Computed values

Task: estimate the LAK ΔSCF on r2SCAN geometries result for a Zn atom (neighbours O at 1.91, 1.99, 2.00 and 2.07 Å; nearest metal Ga at 2.96 Å; 2.43 Å from the defect) at interstitial H (charge +1; as a hydroxyl; nearest metals Zn at 2.3 Å, Zn at 2.4 Å, Zn at 2.5 Å, Zn at 2.6 Å and In at 2.8 Å) in amorphous In-Ga-Zn oxide (In:Ga:Zn = 1:3:6) (remark: not checked against measurements; a learned potential made the glass; includes a lasting rearrangement of the glass; without the cell's charged background, about 0.2 eV higher per unit of positive charge).
Answer: core-level Zn 2p binding-energy shift (relative to its element's mean in the defect-free film) -0.33 eV

Q: What does LAK ΔSCF on r2SCAN geometries give for an O atom (neighbours Ga at 1.88 Å (which has 4 O), In at 2.08 Å (5 O), Zn at 2.16 Å (4 O), In at 2.28 Å (6 O); 2.06 Å from the defect) at an O vacancy (charge +2; the missing O was bonded to 1 In, 1 Ga and 1 Zn; nearest metals Zn at 1.8 Å, Ga at 2.0 Å, In at 2.6 Å, In at 3.3 Å and In at 3.4 Å) in amorphous In-Ga-Zn-O (In:Ga:Zn = 3:1:2) (remark: not checked against measurements; a learned potential made the glass; the structure isn't a minimum in HSE06; without the cell's charged background, about 0.2 eV higher per unit of positive charge)?
A: The core-level O 1s binding-energy shift (relative to its element's mean in the defect-free film) is 0.56 eV.

Task: estimate the r2SCAN+rVV10 result for t-Hf0.5Zr0.5O2 (space group P42/nmc) co-doped with 6.25% Gd and 3.12% Si on cation sites plus 1.56% compensating V_O per O site (fully relaxed, single Zr15Hf14Gd2SiO63 SQS).
Answer: density 8.105 g/cm³ and effective polar phonon frequency 236 cm-1

Task: estimate the rev-vdW-DF2 result for an ordered monolayer of the sulfonic acid C12H26O3S (R-SO3H → RSO3* + H*, R = dodecyl, H* on a surface anion) on pristine GaN(10-10) (2-molecule cell, 4.06 molecules/nm²) (remark: this kind of calculation missed its lab check; such tilts were far too large).
Answer: mean tilt of the tails from the surface normal 44.5 degrees

Q: What does RPBE//rev-vdW-DF2 give for the surface reaction BH2OCH(CH2N(CH3)2)(CH3)(ads) → dmap(ads) + BH2(ads) on Ni(111) (dmap: 1-dimethylamino-2-propoxide) (remark: a lower, chelated state may have been missed)?
A: The activation barrier from the adsorbed reactant is 1.26 eV.

Task: estimate the rev-vdW-DF2 result for the reaction Ti(CH3)2Cp2* + H* → Ti(CH3)2(Cp)* + CpH* on Si-terminated C49-TiSi2(021) (axes a < c < b) (remark: the saddle is only one stage's, and another may be higher; the barrier may be far too high, as the path may not begin at the reactant's lowest pose; DFT didn't follow the whole path).
Answer: Ti-C distance in the transition state (breaking bond) 2.55 Å, C-H distance in the transition state (forming bond) 1.12 Å, magnitude of the transition state's imaginary frequency (rigid slab) 256 cm-1, net Bader charge on the adsorbate in the transition state -0.38 e and zero-point correction to the forward barrier -0.07 eV

Q: What does PBEsol give for Nb migration in bulk Cu (remark: the same calculation in r2SCAN missed its lab check)?
A: The migration barrier of the pair of substitutional Nb and a vacancy on Cu sites is 0.71 eV.

Q: What does r2SCAN+rVV10 give for the band of the Si-O stretch of O bonded to Ge and Si (mixed with the Ge-O stretch of O bonded to Ge and Si; one mode per cell) at the reacting site after the step Ge-O-H* + Hf(NMe2)4 → Ge-O-Hf(NMe2)3* + HNMe2 (earlier: GeCl4 binds at O-H and loses Cl as HCl, then H2O replaces the grafted group's Cl with OH, releasing HCl (three times)) on SiO2(101) (α-cristobalite, 4.9 single silanols/nm²) (cell area 1.6 nm²) (remark: such values missed their lab check in r2SCAN+rVV10; the product may have lower forms)?
A: The harmonic wavenumber is 1087 cm-1 and the harmonic wavenumber with D in place of H is 1093 cm-1.